Q: What does DFT-r2SCAN give for Lu2CuRuO6 (space group P21/c, monoclinic)?
A: The maximum on-site magnetic moment is 1.06 Bohr magnetons, the magnetization is 0.00 T and the lowest energy among non-FM spin configurations, referenced to FM is -46 meV per magnetic atom.